DFT results

Calculations on solid Mn(C17H29)(C13H23) (C17H29 has SMILES CC(C)(C)c1cc(C(C)(C)C)[c-](C(C)(C)C)c1, C13H23 has SMILES C=C(C=C([CH2-])C(C)(C)C)C(C)(C)C) (molecular crystal, space group P21/c, 4 formula units per primitive cell) with rev-vdW-DF2 yield a Mn-C bond length (avg.) of 2.300 angstrom, a minimum intermolecular H–H distance of 2.10 angstrom, a shortest intermolecular carbon–hydrogen contact distance of 2.73 angstrom and a minimum intermolecular C–C distance of 3.58 angstrom.